crystal & symmetry & system & functional & remark & result \\
\hline
trigonal Fe$_3$Co$_{10}$Ni & P3m1, no. 156 & Cr dopant on a Fe site (site 2 of 3), doped with 16.7% chromium & r²SCAN & doubtful & DOS within ~0.4 eV of E$_F$ 0.839 states/eV per atom; near-E$_F$ spin polarization -60.78 %; net μ$_{spin}$ per cell 47.54 Bohr magnetons; maximum local spin moment 2.732 Bohr magnetons \\
orthorhombic TiVCo$_2$Si$_2$ & Pmn2$_1$, no. 31 & neutral Ti-on-vanadium antisite defect, 24-atom supercell & optB86b-vdW & - & DOS within ~0.4 eV of E$_F$ 0.796 states/eV per atom \\
cubic CaPt$_3$O$_4$ & Pm-3n, no. 223 & - & GGA-PBEsol & - & DOS within ~0.4 eV of E$_F$ 0.243 states/eV per atom \\
TiNbCo4 & F-43m & - & GGA-PBEsol & - & DOS within ~0.4 eV of E$_F$ 1.445 states/eV per atom; near-E$_F$ spin polarization -5.89 %; maximum local spin moment 0.254 Bohr magnetons \\
trigonal ZrTe$_2$ & P-3m1, no. 164 & neutral Zr vacancy defect, 27-atom supercell & GGA-PBEsol & - & DOS within ~0.4 eV of E$_F$ 0.362 states/eV per atom \\
rhombohedral TaNbCN & R3m, no. 160 & Zr dopant on a Nb site, sublattice concentration 1/7 & GGA-PBE & - & DOS within ~0.4 eV of E$_F$ 0.317 states/eV per atom \\
monoclinic CuAl$_3$ & C2/m, no. 12 & neutral Cu vacancy defect, 48-atom supercell & vdW-DF-cx & - & DOS within ~0.4 eV of E$_F$ 0.344 states/eV per atom \\
tetragonal LuTe$_2$ & P4/nmm, no. 129 & neutral Lu vacancy defect, 24-atom supercell & GGA-PBE & doubtful & DOS within ~0.4 eV of E$_F$ 0.372 states/eV per atom \\
monoclinic ordered Si$_{0.5}$Sn$_{0.5}$ & Cm, no. 8 & neutral Si-on-Sn antisite defect (site 3 of 5), 30-atom supercell & GGA-PBEsol & - & DOS within ~0.4 eV of E$_F$ 0.112 states/eV per atom \\
Fe3Ni2 & P4/mmm & Pt substituting for Ni (site 2 of 2), 25% Pt & PW91 & - & DOS within ~0.4 eV of E$_F$ 0.791 states/eV per atom; near-E$_F$ spin polarization -57.13 %; net μ$_{spin}$ per cell 18.74 Bohr magnetons; maximum local spin moment 2.776 Bohr magnetons \\
rhombohedral CoNiSi$_4$ & R-3m, no. 166 & - & GGA-PBEsol & - & DOS within ~0.4 eV of E$_F$ 0.189 states/eV per atom \\
Cu2Sb & P4/nmm & Pb substituting for Sb, 1 in 8 & r²SCAN+SOC & - & DOS within ~0.4 eV of E$_F$ 0.287 states/eV per atom \\
orthorhombic In$_3$Al$_3$P$_3$Sb$_2$As & Pmm2, no. 25 & - & LDA & - & DOS within ~0.4 eV of E$_F$ 0.049 states/eV per atom \\
WVS4 & Amm2 & under -3% of biaxial strain in the (10-10) plane & r²SCAN+rVV10 & - & DOS within ~0.4 eV of E$_F$ 0.179 states/eV per atom; near-E$_F$ spin polarization -37.60 %; maximum local spin moment 0.779 Bohr magnetons \\
orthorhombic FeCu$_5$PtNi & Amm2, no. 38 & - & r²SCAN & - & DOS within ~0.4 eV of E$_F$ 0.536 states/eV per atom; near-E$_F$ spin polarization -47.73 %; maximum local spin moment 3.228 Bohr magnetons; energy of mixing ΔE$_{mix}$ (reference states: Fe$_6$PtNi and Cu$_6$PtNi, both in space group P-6m2) 20.98 meV atom⁻¹ \\
Ti4NbN5 & R-3m & - & GGA-PBEsol & - & DOS within ~0.4 eV of E$_F$ 0.436 states/eV per atom \\
monoclinic ordered Hf$_{0.5}$Zr$_{0.5}$SnSe$_4$ & C2/m, no. 12 & - & GGA-PBE & - & DOS within ~0.4 eV of E$_F$ 0.269 states/eV per atom; energy of mixing ΔE$_{mix}$ (reference states: ZrSnSe$_4$ and HfSnSe$_4$, both in space group Imma) 0.111 meV atom⁻¹ \\
hexagonal TiW$_2$CN$_2$ & P-6m2, no. 187 & Mn dopant on a W site, sublattice concentration 1/8 & r²SCAN+rVV10 & doubtful & DOS within ~0.4 eV of E$_F$ 0.283 states/eV per atom \\
hexagonal AuAg$_4$In$_3$ & P-6m2, no. 187 & - & r²SCAN+SOC & - & DOS within ~0.4 eV of E$_F$ 0.300 states/eV per atom \\
orthorhombic ordered TiTa$_{0.5}$Nb$_{0.5}$O$_4$ & Immm, no. 71 & - & MS2 & doubtful & DOS within ~0.4 eV of E$_F$ 0.383 states/eV per atom; near-E$_F$ spin polarization 52.61 % \\
Bi2MgSn & R3m, rhombohedral & Sb_Sn defect, substitution level 1/7 & GGA-PBE & - & DOS within ~0.4 eV of E$_F$ 0.266 states/eV per atom \\
rutile-type RuO$_2$ & - & neutral O vacancy defect, 24-atom supercell & GGA-PBEsol & - & DOS within ~0.4 eV of E$_F$ 0.700 states/eV per atom \\
Ta3Nb3C2N4 & Cm & neutral N vacancy (site 3 of 4), 36-atom cell & GGA-PBEsol & - & DOS within ~0.4 eV of E$_F$ 0.363 states/eV per atom \\
cubic ordered Hf$_{0.25}$Zr$_{0.75}$N & Pm-3m, no. 221 & O dopant on a N site (next to 6 Zr), sublattice concentration 1/16 & r²SCAN & - & DOS within ~0.4 eV of E$_F$ 0.299 states/eV per atom \\